{"formula": "cubic diamond (C)", "case": "Br(C) defect", "xc": "hybrid DFT (HSE06)", "spectral width of the emission at room temperature (h⁺ capture, initial q = 0) [eV]": 0.53}
{"formula": "ferroelectric LiTaO₃", "sg": "No. 161", "case": "H(O) defect", "xc": "DD-RSH-CAM", "remark": "this method missed its lab check on levels", "spectral width of the emission at room temperature (h⁺ capture, initial q = 0) [eV]": 0.78}